{"compound": "trigonal GeSi₅C₆", "space_group": "P3m1", "method": "GFN1-xTB (tight binding)", "mean electron effective mass [m_e]": 0.64}
{"compound": "tetragonal HfSnSi₂O₈", "space_group": "I4̄", "method": "DFT-PBEsol", "mean electron effective mass [m_e]": 0.44}